Computed values

[r²SCAN] ordered Cd0.2Zn0.8O [No. 160] (remark: doubtful): static dielectric constant = 10.3
[r2SCAN0] rock-salt gallium nitride, +1% axial strain in the [001] direction: theoretical Eg^dir = 5.058 eV; vs measured: unstrained GaN (P63mc): band gap 3.3 eV (298 K)
[r2SCAN+rVV10] BaO6PbW [No. 149]: average electron effective mass = 0.47 mₑ
[PET-OMat-S+D3(BJ) (machine-learned potential)] BiNbRu [No. 216]: V/N = 20.4 Å3/atom
[GGA-PBEsol] Cu2HgSe2SnTe2 [No. 42]: polycrystalline transverse sound velocity = 1.715 km s⁻¹, θD^el = 191.7 K
[r²SCAN] Ag2In2S3Se [No. 5]: average electron effective mass = 0.11 mₑ
[MACE-MPA-0 (machine-learned potential)] Au9HfNb2 [No. 164]: K0 = 148 GPa
[r²SCAN] C4CuGaN4 [No. 215], +1.5% [111] uniaxial strain, lateral dimensions fixed (remark: without LO-TO splitting): highest Γ-point phonon frequency = 2273 1/cm